Simulation summary

Crystal  Case  Method  Remark  Defect transition level (+2/+1) above EV of Si0.75Ge0.25 [eV]
2 F added to a regular Si-Si bond near the interface of SiO2 on Si-strained Si0.75Ge0.25(001)  depth in Si0.75Ge0.25 = 1.5 Å, relative to interface 1  DFT-r2SCAN  one site in one model; one charge is only metastable; includes a wider rearrangement of the stack; the same calculation in HSE06 missed its lab check  -0.22